First-principles data

Within PBEsol on r2SCAN+rVV10 geometries, rocksalt MgO with 4 Mg replaced by Be in a supercell of 16 formula units (lowest arrangement found, stress-free, space group Pmn21, pseudocubic axes a ≤ b ≤ c) (remark: not checked against measurements) is found to have a mean Born effective charge of O along a of -1.92 e, a mean Born effective charge of O along b of -1.92 e and a mean Born effective charge of O along c of -1.92 e.
gaseous Ta(NEt)H3⁺ (doublet, cation of: (ethylimido)trihydridotantalum) was studied in ωB97X-D3(BJ), where its zero-point energy equals 2.412 eV.
Within harmonic transition-state theory on optB88-vdW//rev-vdW-DF2, the surface reaction cyclo[CH2CH2CH2CHCH](ads) → cyclo[CH2CH2CHCHCH](ads) + H(ads) on tetragonal MoSi2(112) (Si termination) (remark: the same calculation in rev-vdW-DF2 missed its lab check on barriers; the surface itself rearranges) is found to have a log10 of the backward rate constant in s⁻¹ (300 °C, per site at unit coverages) of 5.9.
Within r2SCAN-D4//PBE0-D3(BJ), the gas-phase reaction [TiMe4]2 → 2 TiMe4 (remark: not checked against measurements) is found to have a dissociation enthalpy at 298 K of 0.0 kJ/mol.
A Zn atom (bonded to 5 O at 2.00 to 2.27 Å) (the lower in coupling of 2 such) in InGaZnO4 (amorphous, low density, 5.24 g/cm³) (defect-free, quenched sample 6) was studied in DFT-r2SCAN (remark: such values missed their lab check; a learned potential made the glass), where its quadrupole coupling C_Q of ⁶⁷Zn equals -10.6 MHz and its field-gradient asymmetry η equals 0.82.
Within r2SCAN (VASP), In substituting for Ge at the I3-type (T2) stacking fault on the (0001) plane of hexagonal Ge (P6_3/mmc, No. 194) (charge -1, relative to its site in the bulk) (remark: not checked against measurements) is found to have a site energy (1.2 Å from the fault's middle, in hexagonal stacking) of 0.004 eV, a site energy (2.1 Å from the fault's middle, in cubic stacking) of 0.029 eV, a site energy (4.5 Å from the fault's middle, in cubic stacking) of 0.031 eV, a site energy (5.3 Å from the fault's middle, in hexagonal stacking) of 0.006 eV and a site energy (11.1 Å from the fault's middle, in hexagonal stacking) of -0.003 eV.
A Si atom (in F2Si; bonded to 2 F, and to N and Si of the surface) of reacted SiF2 (turned into F2H2NSi (with NH2 from the slab, on Si)) on β-Si3N4(0001) slab terminated by 6.0 NH2 and 6.0 NH per square nanometer of surface (coverage 0.67 per nm²) was studied in r2SCAN on r2SCAN+rVV10 geometries (remark: other products may be lower), where its Bader charge of Si (ground state) equals 2.10 e, its Bader charge of Si (with the core hole, counting its charge) equals 2.05 e and its adsorbate's gain of Bader electrons with the core hole (which overstates the charge transfer) equals 0.82.
a free pair of neutral helium and gold atoms (lowest electronic state found, classical scattering by the repulsive part of the potential, Au striking He at rest, by laboratory energy) was studied in scalar-relativistic r2SCAN (remark: not checked against measurements), where its nuclear stopping cross section (at 5021 eV) equals 340 eV Å², its nuclear stopping cross section (at 15063 eV) equals 546 eV Å², its nuclear stopping cross section (at 50210 eV) equals 799 eV Å² and its nuclear stopping cross section (at 150629 eV) equals 960 eV Å².
Within B2GP-PLYP-D3(BJ)//ωB97X-D3(BJ), the gas-phase dissociative electron attachment e⁻ + InMe3(OH2) → InMe2(OH2)⁻ (as loosely held pieces) + CH3 (remark: not checked against measurements) is found to have a thermochemical threshold energy at 0 K of 1.37 eV.
Interstitial B atom at a coherent twin interface on the (112) plane of cubic Mo (Im-3m, No. 229) was studied in RPBE on r2SCAN geometries (remark: not checked against measurements; may not be converged with the cell's size), where its segregation energy (on the lowest site in the fault, negative if bound) equals -1.213 eV.
Si(OEt)4 adsorbed on 4H-SiC(0001), with one H on each top Si atom (coverage 0.64 per nm², intact) was studied in r2SCAN+rVV10, where its deformation energy of the surface equals 0.00 eV, its deformation energy of the adsorbate equals 0.02 eV, its interaction energy of the deformed adsorbate and surface equals -0.56 eV and its nonlocal dispersion term of the adsorption energy equals -0.46 eV.
the dissociation of an isolated InH2(OH2) molecule into InH(OH2) and H⁻ upon capture of a free electron was studied in r2SCAN-D4//ωB97X-D3(BJ) (remark: not checked against measurements), where its thermochemical threshold energy at 0 K equals 0.96 eV.
Within DFT-HSE06, an O vacancy near the SiO2/polar-GaN interfaces (3.6 Å into the amorphous SiO2 from interface 1, the Ga face, (0001), of GaN against SiO2, at a site bonded to 2 Si, Fermi level at the VBM of GaN, against O2 molecules) (remark: one site in one model; not checked against measurements) is found to have a formation energy (charge 0) of 6.01 eV.
the gas-phase reaction IrH(PF3)4 → IrH(PF3)3 + PF3 was studied in a collision-limit estimate on ωB97M(2)//PBE0-D3(BJ) (remark: not checked against measurements), where its log10 of an upper bound on the high-pressure rate constant in s⁻¹ (200 °C) equals 1.1, its log10 of an upper bound on the high-pressure rate constant in s⁻¹ (300 °C) equals 4.5 and its log10 of an upper bound on the high-pressure rate constant in s⁻¹ (400 °C) equals 6.9.
the reaction CoCp(CO)2* → Co(cyclo[CCHCHCHCH])(CO)2* + H* on Al/Co-terminated CoAl(110) was studied in harmonic transition-state theory on RPBE//rev-vdW-DF2 (remark: it probably has a faster way to split), where its log10 of the backward rate constant in s⁻¹ (300 °C, per site at unit coverages) equals 6.9 and its log10 of the reaction probability per collision from the gas (300 °C) equals 0.0.
Within CCSD(T)//ωB97X-D3(BJ), the gas-phase dissociative electron attachment e⁻ + BHMeCl → BHCl + CH3⁻ (remark: not checked against measurements) is found to have a thermochemical threshold energy at 0 K of 4.41 eV.
Within DFT-PBEsol, the band of the bend of OH bonded to Si (mixed with the motion of the slab's own bonds; Si-O stretch of OH bonded to Si; the higher in wavenumber of 2 such; 5 modes per cell) at the reacting site before the step O-H* + Si(nPr)(OMe)3 → O-Si(nPr)(OMe)2* + MeOH on low-cristobalite SiO2(101) (single-silanol coverage: 4.9 nm⁻²) (1.6 nm² cell) (remark: not checked against measurements) is found to have an infrared intensity (per cell, field normal to the surface) of 97 km/mol.
Within rev-vdW-DF2, RuO(CH2CHCHCH2) on the (10-15) surface of ruthenium (remark: this method missed its lab check; a bond is so stretched that an adsorbate may be little more than its pieces) is found to have a formation energy (against Ru(s), CH4(g), H2O(g) and H2(g)) of 1.89 eV.
Aluminum diffusing by the vacancy mechanism in cubic TiN (Fm-3m, No. 225) (on N's site, paired with a vacancy of N) was studied in optB86b-vdW on r2SCAN geometries (remark: not checked against measurements; activation energies built on it missed their lab check), where its migration barrier (in all three dimensions) equals 2.16 eV and its top of the highest hop in which the guest moves (above the lowest guest-vacancy pair) equals 1.26 eV.
Within r2SCAN+rVV10, the reaction C4H12NOSi* + H* → C4H13NOSi at a full inhibitor layer of bis(dimethylamino)dimethylsilane (bound by SiMe2(NMe2)2 + H* → SiC4H12N* + C2H7N; 1.7 per nm²) on amorphous HfO2 with 6.7×10¹⁴ OH/cm² (1.19 nm² cell) (remark: one patch of a glass that a learned potential made) is found to have a Bader charge of the reacting Hf atom at the transition state of 2.70 e and a Bader charge of the reacting H atom at the transition state of 0.64 e.
An O atom (bonded to 1 Ga and 3 Zn; 3.34 Å from the defect) at an O vacancy (charge 0; the missing O was bonded to 1 In, 1 Ga and 1 Zn; nearest metals Zn at 1.5 Å, Ga at 1.6 Å, In at 2.5 Å, Ga at 3.1 Å and Ga at 3.1 Å) in amorphous In-Ga-Zn oxide (In:Ga:Zn = 1:3:2) was studied in HSE06 on r2SCAN geometries (remark: such values missed their lab check; a learned potential made the glass), where its quadrupole coupling C_Q of ¹⁷O equals -2.95 MHz.
a shorted FeCAP made of (001)-oriented Pca21 Hf0.5Zr0.5O2 and (111)-oriented, vanadium-terminated VN electrodes (8 cation planes thick, ordered alloy, rock-salt VN strained to fit the film, abrupt single-domain model, polarization counted from cubic fluorite, at the interface that the polarization points away from) was studied in r2SCAN+rVV10 (remark: not checked against measurements), where its areal density of contacts from the film's Zr to the electrode's V equals 12.6 per nm², its shortest length of contacts from the film's Zr to the electrode's V equals 2.89 Å and its mean length of contacts from the film's Zr to the electrode's V equals 3.40 Å.
Lu/Ta-codoped ZrO2 in the antipolar Pbca phase, 3.12 cation% Lu and 3.12 cation% Ta (stress-free, one quasi-random Zr30LuTaO64 cell) was studied in DFT-r2SCAN (remark: not checked against measurements), where its shortest edge of the pseudocubic cell equals 5.045 Å, its middle edge of the pseudocubic cell equals 5.098 Å and its longest edge of the pseudocubic cell equals 5.268 Å.
Within r2SCAN on HSE06 geometries, P on N's site in wurtzite AlN (P63mc) (charge +1, spin 1/2, about C3v symmetry, nucleus: P with 4 Al at 2.22 to 2.42 Å, part of the defect and with the most spin) (remark: the isotropic part lacks core polarization) is found to have an isotropic ³¹P hyperfine coupling a of 86.3 MHz and an axial ³¹P hyperfine coupling b (A∥ = a + 2b) of 195 MHz.
The band of the antisymmetric C-H stretch of CH2 bonded to two C (mixed with the antisymmetric C-H stretch of CH2 bonded to C and Si; one mode per cell) at the reacting site after the step Si-H* + Si(nPr)(OMe)3 → Si-Si(nPr)(OMe)2* + MeOH on H-saturated Si(100)-2×1 (two H per dimer, one on each Si) (1.2 nm² cell) was studied in r2SCAN+rVV10 (remark: not checked against measurements; this method's intensities are noisy on Si and Ge, and weak ones by twofold or more; the product may have lower forms), where its infrared intensity (per cell, field normal to the surface) equals 1.1 km/mol.
MoCl5 adsorbed on a full inhibitor layer of ethanol (bound by EtOH + OH* → C2H5O* + H2O; 5.4 per nm²) on amorphous Al2O3 with 7.2×10¹⁴ OH/cm² (1.11 nm² cell) was studied in r2SCAN+rVV10 (remark: one patch of a glass that a learned potential made; the slab has a lower form), where its shortest distance from the molecule's Cl to the surface's H equals 1.96 Å, its shortest distance from the molecule's Mo to an inhibitor's O equals 2.03 Å, its height of the precursor's Mo above the undisturbed layer's top heavy atom equals -1.0 Å and its net Bader charge of the adsorbed molecule equals -0.35 e.
the process e⁻ + Ga(NCO)2 → Ga(NCO) + NCO⁻ (dissociative attachment, gas phase) was studied in CCSD(T)//ωB97X-D3(BJ) (remark: not checked against measurements), where its thermochemical threshold energy at 0 K equals -1.54 eV.
Within rev-vdW-DF2, formation of cyclo[CH2CH2CH2CH2CHCH]* and H* from cyclo[CH2CH2CH2CH2CH2CH]* on the Ir(211) facet is found to have a C-H distance in the transition state (breaking bond) of 1.44 Å, a magnitude of the transition state's imaginary frequency (rigid slab) of 623 cm-1, a net Bader charge on the adsorbate in the transition state of 0.02 e and a zero-point correction to the forward barrier of -0.13 eV.
Within DFT-PBEsol, rutile TiO2 with 1 Ti replaced by In and 1 interstitial lithium in a supercell of 8 formula units (lowest arrangement found, stress-free, space group P1, the ideal rutile cell's axes a ≤ b, single domain at 0 K and fixed strain) (remark: the same calculation in r2SCAN+rVV10 missed its lab check; functionals disagree on how polar it is; the cell is polar, so this may be a frozen ferroelectric's response; undoped rutile TiO2 comes out much too soft) is found to have a lowest principal static permittivity of 31.3, a middle principal static permittivity of 89.1 and a highest principal static permittivity of 121.
Within LAK, pararammelsbergite (NiAs2) (r2SCAN structure, axes a < b < c) is found to have a product ρλ of resistivity and mean free path (constant mean free path, along a) of 82.0 ×10⁻¹⁶ Ω m², a product ρλ of resistivity and mean free path (constant mean free path, along b) of 72.6 ×10⁻¹⁶ Ω m², a product ρλ of resistivity and mean free path (constant mean free path, along c) of 59.2 ×10⁻¹⁶ Ω m² and a product ρλ of resistivity and mean free path (constant mean free path, from the conductivity's mean over directions) of 70.0 ×10⁻¹⁶ Ω m².
Within DD-r2SCAN, a substitutional cobalt impurity at the gallium site in GaP (in its lowest form at each charge) (remark: not checked against measurements) is found to have a lowest principal value of the elastic dipole (positive if it expands the crystal) (charge 0) of -6.7 eV, a middle principal value of the elastic dipole (positive if it expands the crystal) (charge 0) of -0.1 eV and a highest principal value of the elastic dipole (positive if it expands the crystal) (charge 0) of -0.1 eV.
Within ωB97M-V//ωB97X-D3(BJ), the gas-phase abstraction Ir(MeCp)(chd) + H → Ir(cyclo[CH2CHCHCHCHCH])(MeCp) + H2 (chd: 1,3-cyclohexadiene) (remark: this method missed its lab check on activation energies) is found to have an activation enthalpy at 298 K (from separated reactants, doublet path) of 15.6 kJ/mol.